Computed values

* CrCoBr4 (Cmmm), at 2 GPa: RPBE magnetization M 0.17 μB/atom